Simulation summary

ruthenium aluminide (RuAl) (Pm-3m), interstitial S diffusion, under 1 bar of S2, as if the solution stayed dilute and no compound formed | r2SCAN + harmonic transition-state theory (remark: not checked against measurements) | log10 of the permeability in atoms/(m s) (100 °C): -27.5 | log10 of the permeability in atoms/(m s) (400 °C): -7.3 | log10 of the permeability in atoms/(m s) (800 °C): 2.2
Ir (Fm-3m), I migration by the interstitial mechanism, on the way I takes a site of Ir and pushes that atom out, under 1 bar each of HI and H2, as if the solution stayed dilute and no compound formed | RPBE + harmonic transition-state theory on rescaled r2SCAN geometries and vibrations (remark: not checked against measurements; the small cell strains the interstitial, raising its energy; the small cell strains the saddle, raising its energy) | log10 of the permeability in atoms/(m s) (100 °C): -170.2 | log10 of the permeability in atoms/(m s) (400 °C): -86.8 | log10 of the permeability in atoms/(m s) (800 °C): -48.0